{"formula": "(O₂)_i in a-InZnO (In:Zn = 1:5)", "xc": "r2SCAN", "remark": "a learned potential made the glass; not checked against measurements, and a related check on crystals missed", "site-to-site standard deviation of the effective correlation energy U at void-adjacent sites [eV]": 0.50}